Q: What does r2SCAN+rVV10 give for GaN(10-10) whose top Ga and N atoms carry one NH2 and one H respectively, after Cl has displaced 4.1 NH2 per nm² (0.99 nm² supercell) (remark: from a provisional projection)?
A: The mean Cl-Ga ICOHP (added Cl bonded to 1 Ga) is -6.26 eV and the mean Cl-Ga bond order ICOBI (added Cl bonded to 1 Ga) is 0.77.